{"compound": "low-density non-crystalline InGaZnO4 (mass density 5.53 g/cm³)", "system": "O atom (bonded to 1 In, 1 Ga and 1 Zn; 3.28 Å from the defect) at an O vacancy holding one H (charge +1; as H on metal; the missing O was bonded to 3 In and 1 Ga; nearest metals Ga at 1.9 Å, In at 2.3 Å, In at 2.4 Å, In at 2.5 Å and In at 3.0 Å)", "method": "LAK on r²SCAN geometries", "remark": "such values missed their lab check; a learned potential made the glass", "¹⁷O QCC (C_Q) [MHz]": 3.79}